formula  functional  radius of the largest interstitial hole, to the nearest nucleus [Å]
(21-34) twin in hexagonal close-packed hafnium  r2SCAN  2.39